Computed values

At the DFT-r2SCAN level, the ZnAuPd2Sc4(01-18) surface (#166) (top layer Pd, then Sc4AuZn) shows a tensile surface stress averaged over directions of 1.6 N/m.
According to r²SCAN+rVV10, the (100) surface of SbF5 (C2/c) (ending in F over F and SbF) has a tensile surface stress averaged over directions of 0.0 N/m.
At the DFT-r2SCAN level, the (100) surface of OsSbS (P21/c) (ending in S over Os) shows a tensile surface stress averaged over directions of -0.5 N/m.
According to r²SCAN+U, the TiNdO3(100) surface (#62) (top layer 2 O, then Nd) (remark: 4f levels left out) has a tensile surface stress averaged over directions of 1.1 N/m.